First-principles data

Crystal, Space group, System, Method, Result
cubic Co2MnSb, Fm-3m, in the Co2MnGa lattice, hybrid DFT (HSE06), average DOS within approximately ±0.2 eV of the Fermi level 0.235 states/eV per atom; spin polarisation in the vicinity of the Fermi level 24.98 %; maximum site-projected spin moment 3.887 μ_B
CaIr2SiGe, I4mm, -, MS1, average DOS within approximately ±0.2 eV of the Fermi level 0.262 states/eV per atom
tetragonal Sn3Ge2C, I-4m2, uniaxial strain ε = +1% along [001], DFT-PBEsol, average DOS within approximately ±0.2 eV of the Fermi level 0.174 states/eV per atom; elastic strain energy 0.516 meV atom⁻¹; σ_uniaxial (tensile > 0) 0.698 GPa
monoclinic WSTe, C2/m, -, hybrid DFT (HSE06), average DOS within approximately ±0.2 eV of the Fermi level 0.224 states/eV per atom
monoclinic Ta2V4CN2, C2, -, AM05, average DOS within approximately ±0.2 eV of the Fermi level 0.473 states/eV per atom
trigonal CGe5, P3m1, -, DFT (r2SCAN), average DOS within approximately ±0.2 eV of the Fermi level 0.065 states/eV per atom
tetragonal Hf2TaNi, P4/mmm, -, hybrid DFT (HSE06), average DOS within approximately ±0.2 eV of the Fermi level 0.475 states/eV per atom; mean carrier speed at the Fermi energy 3.809 10⁵ m/s
Ti2Ag, I4/mmm, -0.5% uniaxial strain along [001], LAK, average DOS within approximately ±0.2 eV of the Fermi level 0.573 states/eV per atom; mean carrier speed at the Fermi energy 3.804 10⁵ m/s